Computed values

pyrochlore Bi2Sn2O7 [Fd-3m] / HSE06 / calculated least direct gap: 4.22 eV / calculated band gap with spin-orbit coupling: 3.38 eV / density: 8.56 g/cm³ / energy above competing phases: 30 meV/atom; vs lab value: Bi2Sn2O7 (phase not stated): optical gap = 2.79 eV (powder, direct-transition Tauc plot, UV-vis diffuse reflectance)